Simulation summary

Calculations on silicon-site magnesium in 4H-silicon carbide (polytype 4H, defect charge 0, total spin 1, occupying the quasicubic silicon lattice site, point group close to Cs) with DD-PBE0 on HSE06 geometries (remark: such values missed their lab check; not corrected for spin contamination) yield a spin-spin contribution to the zero-field splitting D of 1521 MHz and a spin-spin ZFS parameter abs(E_SS) of 164 MHz.
Calculations on the gas-phase dissociation CaH → Ca + H with PBE0-D3(BJ)//ωB97X-D3(BJ) (remark: not checked against measurements) yield a bond strength (BDE, 0 K) of 1.79 eV.
Calculations on the etch step (*O)Si(CH3)3 + HF(g) + H2O(g) → *OH + H2O(g) + SiF(CH3)3(g) (HF breaking the last Si-O back bond, with H2O as the proton's relay) on α-cristobalite SiO₂(101) surface with 2.4 trimethylsiloxy groups/nm² and 2.4 OH/nm² (1.63 nm² surface cell) with r2SCAN+rVV10 yield a bond length of the newly formed O–H bond in the product state of 0.96 angstrom.
Calculations on the Ag_Co defect 0.9 Å beneath the Co/Si-terminated (100) surface of CoSi (Ag shifts off the site during geometry optimization) with r2SCAN+rVV10 on rescaled rev-vdW-DF2 geometries (remark: the same calculation in rev-vdW-DF2 missed its lab check on pure metals; the slab may have a lower magnetic state; the clean slab may be magnetic) yield an E_sub (Ag from Ag(s), Co to FM Co(s)) of 1.23 eV.